r²SCAN gives Ga6As5Sb (Pm) a formation energy from the elements of -0.40 eV per atom.